Calculations on a C atom (bonded to H, C and N; one of 2 alike) of intact adsorbed pyridine on clean Si(111) 2×2, adatom/rest-atom reconstructed (coverage = 0.65/nm2) with r²SCAN on r²SCAN+rVV10 geometries (remark: the real surface's full reconstruction is left out; less sure, as electrons probably drifted into a level that the hole pulls down) yield a Bader charge of C (with the core hole, counting its charge) of -0.85 e and an adsorbate's gain of Bader electrons with the core hole (which overstates the charge transfer) of 0.41.

Calculations on the reaction Ge-Ge + H2O → Ge-OH + H-Ge of one molecule with one Ge-Ge bond in GeSe in non-crystalline form (at a 2.56 Å bond chosen as representative, where the Ge under attack is bound to 1 Se and 2 Ge and the departing Ge to 1 Se and 3 Ge, the latter's back bonds at 98°, 128° and 132° to the bond) with transition-state theory on r²SCAN+rVV10 (remark: not checked against measurements; a learned potential made the glass; other bonds change too; may be several orders of magnitude too high; includes the molecule's move from another atom, where it may react more easily; the attacked bond doesn't fully break; no tunnelling or back reaction) yield a log10 of the rate constant in s⁻¹ (once the molecule is beside the bond, 25 °C) of -13.9.

With hybrid DFT (HSE06), we obtain for Li on Al's site next to S on N's site in wurtzite AlN (P63mc) (charge +2, spin 3/2, about C3v symmetry, nucleus: N with 4 Al at 1.85 to 1.90 Å, 2.95 Å from the atom with the most spin, mean of 6 alike) (remark: the ground state is unsure) an isotropic ¹⁴N hyperfine coupling a of 0.32 MHz, an axial ¹⁴N hyperfine coupling b (A∥ = a + 2b) of 0.41 MHz, a quadrupole coupling eQVzz/h of ¹⁴N of -0.08 MHz, a net spin on the atom (in its Voronoi cell) of 0.019 electrons, a net s spin on the atom (in its PAW sphere) of 0.001 electrons and a net p spin on the atom (in its PAW sphere) of 0.015 electrons.

With r²SCAN+rVV10 on rescaled rev-vdW-DF2 geometries, we obtain for a single Zr-for-Si substitution in the terminating Si plane of Mo3Si(110) (remark: the same calculation in rev-vdW-DF2 missed its lab check on pure metals) a substitution energy (Zr taken from solid Zr, Si returned to solid Si) of 1.50 eV and a segregation energy (from the like site 3.2 Å deep, negative if this site is favored) of -0.91 eV.

Calculations on one H2O molecule in ZrSiO4 in non-crystalline form (static geometry at the minimum-energy site of one simulation cell, centre 2.28 Å from the closest atom of the guest-free glass, closest contact H···O = 1.59 Å) with r²SCAN+rVV10 (remark: a learned potential made the glass; bonds of the glass change; for the intact gas, which may also react with the glass) yield a harmonic wavenumber of the guest with the glass held still (7th highest mode) of 450 cm-1, a harmonic wavenumber of the guest with the glass held still (8th highest mode) of 290 cm-1 and a harmonic wavenumber of the guest with the glass held still (9th highest mode) of 250 cm-1.

With transition-state theory on r²SCAN+rVV10, we obtain for the reaction Si-O + NH3 → Si-NH2 + H-O of one molecule with one Si-O bond in BSG (Si30B8O72, B:Si = 4:15) (at one 1.63 Å bond picked for a low transition state and for a low product, with the attacked Si bonded to 4 O, and the leaving O to 1 B and 1 Si at an angle of 137° to the bond) (remark: not checked against measurements; the glass is a bond-switching model; no tunnelling or back reaction) a log10 of the prefactor in s⁻¹ (including the zero-point term, 25 °C) of 13.2, a log10 of the rate constant in s⁻¹ (once the molecule is beside the bond, 400 °C) of 8.4, a log10 of the rate per bond in s⁻¹ (in equilibrium with the gas at 1 bar, 400 °C) of 2.0, a log10 of the prefactor in s⁻¹ (including the zero-point term, 400 °C) of 12.7, a log10 of the rate constant in s⁻¹ (once the molecule is beside the bond, 900 °C) of 10.1 and a log10 of the rate per bond in s⁻¹ (in equilibrium with the gas at 1 bar, 900 °C) of 3.2.

With r²SCAN+rVV10, we obtain for the etch step *TiBr + HBr(g) → *TiBr-Br + H (on 1 O) (HBr splitting its H-Br bond; once the site has reacted with 1 HBr) on adsorbate-free, TiO2-terminated (001) slab of tetragonal SrTiO3 (A = 1.21 nm² per surface cell) (remark: other bonds change too) a zero-point correction to the reaction energy (from the separated reactants to the product) of 0.16 eV.

With PBEsol ΔSCF on r²SCAN+rVV10 geometries, we obtain for a C atom (in a molecule with no bond to the surface; bonded to 3 H and N; one of 2 alike) of intact adsorbed 1,3-dimethylimidazol-2-ylidene on hydroxyl-terminated α-Al2O3(0001) at a bridging OH coverage of 15.3 nm⁻² (coverage = 0.73/nm2) (remark: not checked against measurements) a core-level C 1s binding-energy shift (relative to C bonded to 3 H and N in gaseous IMe) of -0.83 eV.

With r²SCAN+rVV10, we obtain for the reaction Zr(tfac)4* + 4 H* (on O) → Zr vacancy holding 4 H + Zr(tfac)4(g) (tfac = trifluoroacetylacetonate) at a top Zr atom (originally bonded to 6 O) on bare (-111) surface of monoclinic ZrO2 (A = 1.33 nm² per surface cell) (remark: not checked against measurements; a state may be metastable; crowded by its periodic images) a desorption energy of the etch product of 4.32 eV.

Calculations on K diffusing interstitially in cubic BAs (path: the lowest for long-range travel, charge +1) with DFT (r2SCAN) (remark: not checked against measurements) yield a migration barrier at a hydrostatic volume change of -1.5% of 1.293 eV, a migration barrier at a hydrostatic volume change of +1.5% of 1.267 eV, a migration barrier at -2% biaxial strain in the (001) plane in the most favourable orientation of 1.177 eV, a migration barrier at +2% biaxial strain in the (001) plane in the most favourable orientation of 1.202 eV, a migration barrier at -1% strain under uniaxial stress along [110] in the most favourable orientation of 1.178 eV and a migration barrier at +1% strain under uniaxial stress along [110] in the most favourable orientation of 1.141 eV.

With DFT (PBEsol), we obtain for the band of the bend of CH bonded to two C and Ru (the 4th highest in wavenumber of 4 such; 6 modes per cell) at the reacting site before the step O-H* + O-Ru(C5H5)* → (O)2Ru* + CpH (earlier: RuCp2 binds at O-H and loses Cp as CpH) on amorphous SiO2 slab bearing 4.1 OH per square nanometer of surface (A_cell = 1.5 nm²) (remark: not checked against measurements; one small patch, and a learned potential made the glass) an infrared intensity (per cell, field normal to the surface) of 2.7 km/mol.

Calculations on the gas-phase protolysis Ti(N(CH3)2)3Cp + HCOOH → Ti(N(CH3)2)2(HCOO)Cp + HN(CH3)2 with ωB97X-D3(BJ) yield a transition-state entropy at 298 K and 1 bar (relative to the separated reactants, singlet path, step 1 of 2) of -191.8 J/(mol K) and a zero-point contribution to the transition-state enthalpy (relative to the separated reactants, singlet path, step 1 of 2) of -1.1 kJ/mol.

With LAK on r²SCAN geometries, we obtain for W-doped InGaZnO4 (R3m, 4% of In sites, 4.9×10²⁰ cm⁻³) (Ga and Zn on distinct layers, neutral supercell dopants, host r2SCAN lattice constants, 3m site symmetry, SOC neglected) (remark: not checked against measurements; the band is ill-defined, so it's taken as rigid; dopant states pin the Fermi level, so the carrier count is an estimate) a Fermi level above the conduction band edge of 0.588 eV.

With HSE06 on r²SCAN geometries, we obtain for the recoil ejection of Mo from the surface of monolayer of MoS2 with S replaced by O at 2.9 per nm² (outward normal kick, Mo site with 4 Mo-S and 2 Mo-O bonds to the surface, 1.66 Å down from the uppermost atom, 1.40 nm² surface cell at 0 K) (remark: not checked against measurements) a frozen-atom removal energy (to take neutral Mo far away with every atom frozen) of 14.10 eV.

With optB88-vdW//rev-vdW-DF2, we obtain for the reaction Al(N(CH3)2)3* → Al(N(CH3)2)2* + N(CH3)2* on Al-terminated θ-CuAl2(001) precovered with 15.9 Al per nm² (lateral cell area: 1.83 nm²) (remark: the same calculation in rev-vdW-DF2 missed its lab check on clean surfaces' barriers; the surface itself rearranges) an energy of the transition state relative to the gas-phase reactant of -2.07 eV and an energy of the transition state less that on the clean surface, both relative to the gas of -0.11 eV.

With DFT (r2SCAN), we obtain for a Na-for-Zn substitution next to an In-for-Zn substitution in O1 Zn1 (most stable configuration of each charge state) (remark: not checked against measurements) a lowest principal value of the elastic dipole (positive if it expands the crystal) (charge 0) of 9.0 eV, a middle principal value of the elastic dipole (positive if it expands the crystal) (charge 0) of 11.9 eV and a highest principal value of the elastic dipole (positive if it expands the crystal) (charge 0) of 12.1 eV.